Calculations on sulfur at an interstitial site in ordered Ga$_{0.5}$Al$_{1.5}$O$_3$ (R$\bar{3}$, No. 148) with DFT-r2SCAN yield a change of the cell's net moment with one S atom added of 0.00 μB.

Calculations on sulfur at an interstitial site in B1 Co2 Fe1 (Pnma, No. 62) with DFT-r2SCAN yield a change of the cell's net moment with one S atom added of -2.57 μB.

Calculations on interstitial S in Ti3MoC3 (Cmcm) with DFT-r2SCAN yield a change of the cell's net moment with one S atom added of 0.00 μB.

Calculations on sulfur at an interstitial site in N3 Sc2 Zr1 (Immm, No. 71) with DFT-r2SCAN yield a change of the cell's net moment with one S atom added of 0.00 μB.

Calculations on sulfur at an interstitial site in Co1 Ni7 Si8 (P$\bar{1}$, No. 2) with DFT-r2SCAN yield a change of the cell's net moment with one S atom added of 0.00 μB.

Calculations on sulfur at an interstitial site in trinickel boride (Pnma, No. 62) with DFT-r2SCAN yield a change of the cell's net moment with one S atom added of 0.00 μB.

Calculations on interstitial S in Ca2GdO3 (P-3m1) with DFT-r2SCAN yield a change of the cell's net moment with one S atom added of 0.27 μB.

With DFT-r2SCAN, we obtain for interstitial S in Zr3RuO (Cmcm) a change of the cell's net moment with one S atom added of 0.00 μB.

Calculations on sulfur at an interstitial site in ordered Hf$_{0.75}$Zr$_{0.25}$N (P6$_3$/mmc, No. 194) with DFT-r2SCAN yield a change of the cell's net moment with one S atom added of 0.00 μB.

Calculations on interstitial S in Sc3Zr5N8 (R-3m) with DFT-r2SCAN yield a change of the cell's net moment with one S atom added of 0.00 μB.

Calculations on sulfur at an interstitial site in pyrite-type nickel diphosphide with DFT-r2SCAN yield a change of the cell's net moment with one S atom added of 0.00 μB.

Calculations on sulfur at an interstitial site in o-Ni$_4$B$_3$ with DFT-r2SCAN yield a change of the cell's net moment with one S atom added of 0.00 μB.

With DFT-r2SCAN, we obtain for interstitial S in Sc2Zr3N4 (P-3m1) a change of the cell's net moment with one S atom added of -3.7 μB.